When magnesium lanthanum lutetium oxide (MgLaLuO₄) in I4mm is calculated with SevenNet-0 (machine-learned potential), the lowest optical phonon frequency at Γ (imaginary shown as negative) is -139.8 cm^-1.